Computed values

| Compound | Space group | System | Method | Remark | Result |
|---|---|---|---|---|---|
| Ti-Sn compound Ti2Sn | I4/mmm, no. 139 | neutral Ti antisite on the Sn site, calculated in a cell of 27 atoms | r2SCAN+D3(BJ) | - | DOS near EF (about ±0.4 eV) 0.927 states/eV per atom |
| Nb4AlC3 (niobium aluminum carbide) | P6_3/mmc, no. 194 | - | HISS | - | DOS near EF (about ±0.4 eV) 0.253 states/eV per atom |
| MgPd7Sb2As2 | C2/m, no. 12 | Pb substituting for As, 1/8 substitution | HSE03 | - | DOS near EF (about ±0.4 eV) 0.380 states/eV per atom |
| Zr-Co-Zn compound Zr3Co2Zn | P4/mmm, no. 123 | neutral Co antisite on the Zr site (next to 8 Co and 6 Zr), calculated in a cell of 24 atoms | r²SCAN | doubtful: the cells may be in different spin or electronic states, so their differences needn't come from the stated change | DOS near EF (about ±0.4 eV) 0.620 states/eV per atom; net spin magnetization integrated over the cell 10.44 μB |
| Ca-In compound CaIn3 | P6_3/mmc, no. 194 | Hf substituting for Ca, 1/6 substitution | GGA-PBEsol | - | DOS near EF (about ±0.4 eV) 0.476 states/eV per atom |
| La-Y-Pt compound La3YPt8 | Cm, no. 8 | Hf substituting for La (next to 4 La and 12 Pt), 1/9 substitution | r2SCAN+SOC | doubtful: the average over energy may be far from the value at the Fermi level itself, and can even change the other way | DOS near EF (about ±0.4 eV) 0.489 states/eV per atom |
| Ir2Co2PbGeO12 | P31m, no. 157 | - | r²SCAN | doubtful | DOS near EF (about ±0.4 eV) 0.474 states/eV per atom; near-EF spin polarization -37.31 %; highest spin moment of any atom 0.869 μB |
| Zr2Ti6Si7Ge | Cm | neutral Zr-on-Ti antisite (site 3 of 5), 32-atom cell | GGA-PBEsol | - | DOS near EF (about ±0.4 eV) 0.381 states/eV per atom |
| Mg-Sc-Pd compound MgScPd6 | P4/mmm, no. 123 | neutral Sc antisite on the Mg site, calculated in a cell of 32 atoms | AM05 | - | DOS near EF (about ±0.4 eV) 0.801 states/eV per atom |
| Pu4Sb3P | Pm-3m, no. 221 | - | r²SCAN | - | DOS near EF (about ±0.4 eV) 1.281 states/eV per atom; near-EF spin polarization 96.08 %; highest spin moment of any atom 5.112 μB; E_mix (ref. PuSb and PuP, both Fm-3m) 52.32 meV atom⁻¹ |
| YSc2GaN (yttrium scandium gallium nitride) | P4/mmm, no. 123 | - | DFT-LDA | - | DOS near EF (about ±0.4 eV) 0.451 states/eV per atom |
| Nb2Sn2Te5SSe2 | Cm, no. 8 | - | HSE06+D3(BJ) | - | DOS near EF (about ±0.4 eV) 0.285 states/eV per atom |
| La2Rh3NiAs4 (lanthanum rhodium nickel arsenide) | P-4m2, no. 115 | Ge substituting for As (site 3 of 3), x_Ge = 12.5% | r²SCAN | - | DOS near EF (about ±0.4 eV) 0.612 states/eV per atom |
| Pt5NiGe4 (platinum nickel germanide) | Amm2, no. 38 | neutral Pt vacancy defect (site 1 of 3), calculated in a cell of 30 atoms | EV93 | - | DOS near EF (about ±0.4 eV) 0.397 states/eV per atom |
| Ta-Rh-Cu compound TaRhCu2 | I-4m2, no. 119 | neutral Ta vacancy defect, calculated in a cell of 36 atoms | HSE03 | - | DOS near EF (about ±0.4 eV) 0.303 states/eV per atom |
| Zr3Pd4Sb4 (zirconium palladium antimonide) | P1, no. 1 | neutral Zr vacancy defect (11-fold site), calculated in a cell of 33 atoms | BEEF-vdW | - | DOS near EF (about ±0.4 eV) 0.491 states/eV per atom |
| Sc-Ni-Al compound ScNi2Al | Fm-3m, no. 225 | - | GGA-PBEsol | - | DOS near EF (about ±0.4 eV) 0.633 states/eV per atom |
| Sn4Ge11Si | P3m1, no. 156 | - | BEEF-vdW | - | DOS near EF (about ±0.4 eV) 0.150 states/eV per atom |
| La2RuAgC (lanthanum ruthenium silver carbide) | P4/mmm, no. 123 | neutral La antisite on the Ru site, calculated in a cell of 30 atoms | HSE | - | DOS near EF (about ±0.4 eV) 0.483 states/eV per atom |
| Y-Ni-Sn compound Y3NiSn5 | P31m, no. 157 | neutral Sn vacancy defect (9-fold site), calculated in a cell of 27 atoms | GAM | - | DOS near EF (about ±0.4 eV) 0.604 states/eV per atom |
| Pd-Au compound Pd3Au8 | C2/m, no. 12 | - | HISS | - | DOS near EF (about ±0.4 eV) 0.203 states/eV per atom |
| La3Co2Ge4 (lanthanum cobalt germanide) | C2/m, no. 12 | - | r²SCAN | - | DOS near EF (about ±0.4 eV) 0.595 states/eV per atom |
| Ag3Ga2Al6 | R-3m | neutral Ga interstitial, 44-atom cell | r²SCAN | - | DOS near EF (about ±0.4 eV) 0.324 states/eV per atom |
| ZrNbGe2Sb2 | P4mm, no. 99 | neutral Zr vacancy defect, calculated in a cell of 24 atoms | optB88-vdW | - | DOS near EF (about ±0.4 eV) 0.378 states/eV per atom |
| Ti-Ir-Pd-Cu compound TiIrPdCu | F-43m, no. 216 | Ru substituting for Ir, 1/8 substitution | DFT-LDA | - | DOS near EF (about ±0.4 eV) 0.358 states/eV per atom |
| Ba4As | I4/m | K substituting for Ba, 1 in 20 | GGA-PBEsol | - | DOS near EF (about ±0.4 eV) 1.033 states/eV per atom |
| Ta-V-W compound Ta2VW3 | P4/mmm, no. 123 | neutral W vacancy defect (14-fold site), calculated in a cell of 24 atoms | GGA-PBEsol | - | DOS near EF (about ±0.4 eV) 0.861 states/eV per atom |
| Co3PtAl4 | P4/mmm | Rh substituting for Co (site 3 of 3), 1 in 12 | HISS | - | DOS near EF (about ±0.4 eV) 0.210 states/eV per atom |
| TiMo3Te8 (titanium molybdenum telluride) | Pmm2, no. 25 | Sb substituting for Te (site 3 of 4), 1/16 substitution | DFT-LDA | - | DOS near EF (about ±0.4 eV) 0.493 states/eV per atom |
| Ta2RuFe3 | P63/mmc | neutral Ru-on-Fe antisite, 36-atom cell | r²SCAN | - | DOS near EF (about ±0.4 eV) 0.987 states/eV per atom; near-EF spin polarization -1.00 %; net spin magnetization integrated over the cell 39.09 μB; highest spin moment of any atom 2.551 μB |
| Sc5Ga2Si (scandium gallium silicide) | Fmmm, no. 69 | neutral Ga antisite on the Sc site (14-fold site), calculated in a cell of 32 atoms | r2SCAN+SOC | - | DOS near EF (about ±0.4 eV) 0.890 states/eV per atom |
| Pd-Ni-Au-In compound PdNi3Au3In3 | P3m1, no. 156 | neutral Ni vacancy defect (next to 5 Au, 3 In and 3 Ni), calculated in a cell of 30 atoms | r²SCAN | - | DOS near EF (about ±0.4 eV) 0.513 states/eV per atom |